DFT results

monoclinic HfO2 (space group P21/c), pair made of the H interstitial and the H interstitial, charge +1, spin 1/2, about C1 symmetry, nucleus: Hf with 7 O at 2.05 to 2.24 Å, 3.33 Å from the atom with the most spin | hybrid DFT (HSE06) (remark: hardly checked against measurements for such a metal; this charge is never the stable one; the orbital term is left out, and may be large; the isotropic part lacks core polarization) | smallest-magnitude principal value of the ¹⁷⁷Hf hyperfine tensor 14.9 MHz | ¹⁷⁷Hf principal hyperfine coupling constant (middle by magnitude) 17.4 MHz | ¹⁷⁷Hf HFC principal value Aii (greatest in magnitude) 17.6 MHz